Simulation summary

| Formula | Space group | Method | Theoretical band gap E_g [eV] |
|---|---|---|---|
| Ba2InO | Cmcm, #63 | hybrid DFT (HSE06) | 0.00 |